Simulation summary

At the r²SCAN+U, with HSE06's ε∞ level, copper(II) gallate (I4$_1$/amd, #141) shows a highest Γ-point phonon frequency including LO–TO splitting of 700 1/cm.
At the r²SCAN, with HSE06's ε∞ level, O6 Ru2 Sr1 (P$\bar{3}$1m, #162) shows a highest Γ-point phonon frequency including LO–TO splitting of 709 1/cm and a birefringence Δn at zero frequency of 1.70.
According to r²SCAN+U, with HSE06's ε∞, Gd2MoO6 (C2/c) has a highest Γ-point phonon frequency including LO–TO splitting of 880 1/cm and a birefringence Δn at zero frequency of 0.996.
According to r²SCAN+U, with HSE06's ε∞, Fe2 Ge1 O5 (P$\bar{1}$, #2) has a highest Γ-point phonon frequency including LO–TO splitting of 851 1/cm and a birefringence Δn at zero frequency of 0.57.
At the r²SCAN+U, with HSE06's ε∞ level, Ba2GdCu3O6 (P4/mmm) shows a highest Γ-point phonon frequency including LO–TO splitting of 670 1/cm and a birefringence Δn at zero frequency of 0.089.
At the r²SCAN+U, with HSE06's ε∞ level, pyroxene CaMnGe$_2$O$_6$ shows a highest Γ-point phonon frequency including LO–TO splitting of 875 1/cm and a refractive index for light polarised along the slowest principal axis of 1.85.
According to r²SCAN+U, with HSE06's ε∞, Al1 O3 V1 (R$\bar{3}$, #148) has a highest Γ-point phonon frequency including LO–TO splitting of 821 1/cm and a birefringence Δn at zero frequency of 0.405.
At the r²SCAN+U, with HSE06's ε∞ level, Bi2 Fe1 Ga1 O6 (R3, #146) shows a highest Γ-point phonon frequency including LO–TO splitting of 675 1/cm.
According to r²SCAN+U, with PBEsol+U's ε∞, Cu11 O26 V6 (P$\bar{1}$, #2) has a highest Γ-point phonon frequency including LO–TO splitting of 995 1/cm and a birefringence Δn at zero frequency of 1.09.
At the r²SCAN, with PBEsol+U's ε∞ level, Ca2 Cu1 Fe1 O3 Se1 (P4/nmm, #129) shows a highest Γ-point phonon frequency including LO–TO splitting of 736 1/cm.
At the r²SCAN+U, with HSE06's ε∞ level, F4 Na1 Ti1 (Pbcn, #60) shows a highest Γ-point phonon frequency including LO–TO splitting of 691 1/cm and a birefringence Δn at zero frequency of 0.119.
At the r²SCAN+U, with HSE06's ε∞ level, Co1 Na4 O3 (Cc, #9) shows a highest Γ-point phonon frequency including LO–TO splitting of 666 1/cm.